Simulation summary

## ilmenite CdSnO3 [R-3], +2.4% biaxial strain in the (10-10) plane
RS-DDH results
theoretical smallest direct gap: 3.168 eV
experiment: unstrained CdSnO3 (ilmenite, R-3): band gap 3.07 eV

## ordered Mg$_{0.5}$Hg$_{0.5}$S [#115]
evGW@r2SCAN results
theoretical smallest direct gap: 2.529 eV

## PtAg5 [P-62m]
r2SCAN results
formation energy: -0.01 eV per atom

## Bi1 K2 La1 Se4 [#10]
PBEsol results
remark: doubtful
hole mass (harmonic mean over directions): 0.860 m_e